Calculated properties

MoSr3O6 in R-3, no. 148 was studied in HSE06, where its net moment equals 0.0 μB per atom.

Within r2SCAN, CIPS (CuInP2S6) in Cc is found to have a bulk modulus of 25 GPa.

In2GeSe4 in I222, no. 23 was studied in r2SCAN+rVV10, where its net moment equals 0.0 μB per atom.

Within r2SCAN+rVV10, the (11-1) surface of CsSH in P21/m is found to have a surface energy of 0.1 J/m².

Within r2SCAN+U+rVV10, Fe2(C2O4)(HPO4)2·2H2O in P-1, no. 2 is found to have a net moment of 0.0 μB per atom.

Within band alignment in G0W0 (on r2SCAN's bands), TiS3 (001) in P2_1/m, no. 11 is found to have an ionisation energy by G0W0 of 6.13 eV, an electron affinity by G0W0 of 5.02 eV, a barrier for holes from InP by G0W0 at the most stable face of 0.14 eV, a limiting barrier from InP by G0W0 of -0.48 eV and a barrier for electrons from InP by G0W0 at the most stable face of -0.48 eV.

The (001) surface of ErSF in P4/nmm was studied in r2SCAN (remark: 4f levels left out), where its ionization potential equals 7.0 eV.

Zr3Cu4Ge6 in I4/mmm was studied in r2SCAN+rVV10, where its volume equals 16 Å³ per atom.

Within r2SCAN+rVV10, La3AsO in Pm-3m, no. 221 is found to have a volume of 24 Å³ per atom.

CaCu5-type Fe5Th was studied in r2SCAN (remark: another defect is cheaper), where its energy of the cheapest swap of two unlike atoms equals 3.46 eV.

Within HSE06, MgAg2GeO4 in I-4, no. 82 is found to have a calculated band gap of 2.0 eV.

The (110) surface of Sc4TiN5 in I4/mmm was studied in r2SCAN, where its work function equals 2.6 eV.

Within r2SCAN, Ca5Ru19P12 in P-62m is found to have a shear modulus of 71 GPa and a Young's modulus of 192 GPa.

Within r2SCAN, Ruddlesden–Popper Zr2Ba3O7 is found to have a depth of the self-trapped hole's level of 1.59 eV and a hole self-trapping energy of 0.53 eV.

Within r2SCAN, Rh5Sc2Sb in Pbam, no. 55 is found to have an energy of formation of -0.9 eV per atom.

CoFe4 (103) in I4/mmm, no. 139 was studied in r2SCAN, where its work function equals 4.4 eV.

Mn2ScB2 in I4/mmm, no. 139 was studied in r2SCAN, where its energy of formation equals -0.5 eV per atom.

Within r2SCAN, Be8WGe7As16 (101) in I-4, no. 82 is found to have a surface energy of 0.8 J/m².

Mg8Zn3GeTe12 in P1 was studied in r2SCAN+rVV10, where its volume equals 32 Å³ per atom.

Within HSE06, Ga4CdAs4S in R3m, no. 160 is found to have a calculated band gap of 1.2 eV.

Within r2SCAN, CuSr2O2Br in R-3m, no. 166 is found to have a density of 4.36 g/cm³, an energy above competing phases of -4 meV/atom and a cohesive energy of 4.69 eV/atom.

Within HSE06, Cd2SeS in Pna2_1, no. 33 is found to have an energy of formation of -0.8 eV per atom.

Ga4GeAs2Se in I-42m was studied in r2SCAN+rVV10, where its volume equals 23 Å³ per atom.

Ag2HgSnSe3S in Cm was studied in HSE06+D3, where its volume equals 26 Å³ per atom.